MACE-MPA-0 (machine-learned potential) gives GaInN2 [Pmn21] (-2% uniaxial strain along [010]) an E_strain of 3.137 meV/atom and an axial stress under uniaxial loading (tensile positive) of -3.583 GPa.
PBE+D4 predicts that KLiSe [P4/nmm] (+1.6% uniaxial strain along [100]) has an E_strain of 0.841 meV/atom and an axial stress under uniaxial loading (tensile positive) of 0.693 GPa.
DFT-PBEsol predicts that Na2NbO6Ta [Fm-3m] (-1% uniaxial strain along [110]) has an E_strain of 0.965 meV/atom and an axial stress under uniaxial loading (tensile positive) of -2.380 GPa.
DFT-PBE gives AuPb4Pd [I422] (+1.2% biaxial strain in the (001) plane) (remark: doubtful) an E_strain of 1.644 meV/atom.
DFT-PBEsol predicts that FeSi-type OsSi (-1% biaxial strain in the (111) plane) has an E_strain of 4.426 meV/atom and a ⟨σ_∥⟩ (tension positive) of -5.149 GPa.
DFT-PBEsol predicts that PSbSr [P4/nmm] (+2.4% biaxial strain in the (001) plane, other dimensions held) has an E_strain of 12.29 meV/atom and a ⟨σ_∥⟩ (tension positive) of 2.751 GPa.
PET-OMAD-S (machine-learned potential) gives Ga2InN3 [Cmc21] (-0.5% uniaxial strain along [100]) an E_strain of 0.224 meV/atom and an axial stress under uniaxial loading (tensile positive) of -1.136 GPa.
PET-OMat-S (machine-learned potential) predicts that 3C-CSi (-1.2% uniaxial strain along [001]) has an E_strain of 1.507 meV/atom and an axial stress under uniaxial loading (tensile positive) of -3.804 GPa.
DFT-PBE predicts that Ge5SiN8 [R-3m] (+3% biaxial strain in the (0001) plane, other dimensions held) (remark: doubtful) has an E_strain of 29.39 meV/atom.
PBEsol+D3 predicts that AgLaO2 [P-6m2] (-3% biaxial strain in the (0001) plane) (remark: doubtful: it includes the strain energy of another functional's geometry) has an E_strain of -9.203 meV/atom.
MACE-MPA-0+D3(BJ) (machine-learned potential) gives LuO8Ta2Y [P2] (+2.4% biaxial strain in the (010) plane) an E_strain of 13.00 meV/atom and a ⟨σ_∥⟩ (tension positive) of 6.865 GPa.
DFT-r2SCAN gives AgLiNbO6Ta [R3] (+2% uniaxial strain along [0001]) (remark: doubtful: it includes the strain energy of another functional's geometry) an E_strain of 5.356 meV/atom.
DFT-r2SCAN gives AsNb4P5Ta2 [Cm] (+2% uniaxial strain along [010], other dimensions held) an E_strain of 6.135 meV/atom and an axial stress under uniaxial loading (tensile positive) of 6.399 GPa.
PET-MAD-S 1.6+D3(BJ) (machine-learned potential) predicts that HfZr3O8 [P-4m2] (+2% uniaxial strain along [110]) has an E_strain of 5.958 meV/atom and an axial stress under uniaxial loading (tensile positive) of 8.511 GPa.
EAM (force field) gives Mg2PtPd [Fm-3m] (-0.5% uniaxial strain along [111]) an E_strain of 0.290 meV/atom and an axial stress under uniaxial loading (tensile positive) of -1.081 GPa.
DFT (LDA) gives InPS4 [I-4] (+2% biaxial strain in the (001) plane) an E_strain of 0.881 meV/atom and a ⟨σ_∥⟩ (tension positive) of 0.399 GPa.
PBE+D3(BJ) predicts that Br2CdHgI2 [P-4m2] (-1% uniaxial strain along [110]) has an E_strain of 0.085 meV/atom and an axial stress under uniaxial loading (tensile positive) of -0.065 GPa.
DFT-PBE predicts that GaIn5Sb6 [C2/m] (+1.2% shear strain between [010] and [001]) has an E_strain of 0.138 meV/atom and a shear stress component of 0.111 GPa.
DFT-PBE predicts that Al3La2O9Y [P-3m1] (-0.8% uniaxial strain along [11-20]) has an E_strain of 0.728 meV/atom and an axial stress under uniaxial loading (tensile positive) of -2.711 GPa.
MACE-MPA-0 (machine-learned potential) predicts that LaRu3Si2 [P6/mmm] (-2.4% biaxial strain in the (0001) plane, other dimensions held) has an E_strain of 21.90 meV/atom and a ⟨σ_∥⟩ (tension positive) of -9.127 GPa.
PBE+D3(BJ) predicts that NbS8W3 [P-6m2] (+3% biaxial strain in the (0001) plane) has an E_strain of 26.16 meV/atom and a ⟨σ_∥⟩ (tension positive) of 7.724 GPa.
SevenNet-0 (machine-learned potential) predicts that Se2Sn3Te [P-3m1] (-0.75% biaxial strain in the (0001) plane) has an E_strain of 0.423 meV/atom and a ⟨σ_∥⟩ (tension positive) of -0.318 GPa.
DFT-PBE predicts that AlInN2 [P3m1] (+3% uniaxial strain along [0001]) has an E_strain of 9.098 meV/atom and an axial stress under uniaxial loading (tensile positive) of 7.710 GPa.
PBEsol+U predicts that CdSSeZn [P3m1] (+2% biaxial strain in the (0001) plane, other dimensions held) has an E_strain of 6.909 meV/atom and a ⟨σ_∥⟩ (tension positive) of 2.360 GPa.
MACE-MPA-0 (machine-learned potential) gives Mo2N [R-3m] (+0.75% uniaxial strain along [0001]) an E_strain of 0.549 meV/atom and an axial stress under uniaxial loading (tensile positive) of 1.984 GPa.
PET-MAD-S 1.6 (machine-learned potential) predicts that CsLaNb2O7 [P4/mmm] (-1% uniaxial strain along [100]) has an E_strain of 1.141 meV/atom and an axial stress under uniaxial loading (tensile positive) of -2.289 GPa.
DFT-PBE predicts that LiMg2 [P63/mmc] (+1% uniaxial strain along [0001]) has an E_strain of 0.281 meV/atom and an axial stress under uniaxial loading (tensile positive) of 0.630 GPa.
PW91 gives GaInP2 [P3m1] (+0.8% biaxial strain in the (0001) plane) an E_strain of 1.410 meV/atom and a ⟨σ_∥⟩ (tension positive) of 1.141 GPa.
PET-OMat-S (machine-learned potential) predicts that RhRu2 [C2/c] (-2.4% uniaxial strain along [001]) has an E_strain of 9.755 meV/atom and an axial stress under uniaxial loading (tensile positive) of -9.758 GPa.
DFT-PBE predicts that AlCdInO4 [Imma] (+4.5% biaxial strain in the (001) plane) (remark: doubtful) has an E_strain of 22.11 meV/atom.
DFT-PBE predicts that rutile GeO2 (+3% biaxial strain in the (001) plane) has an E_strain of 14.02 meV/atom and a ⟨σ_∥⟩ (tension positive) of 7.446 GPa.
PET-MAD-S 1.6 (machine-learned potential) gives AlCuPt2 [P4/mmm] (-0.5% biaxial strain in the (100) plane) an E_strain of 0.618 meV/atom and a ⟨σ_∥⟩ (tension positive) of -1.430 GPa.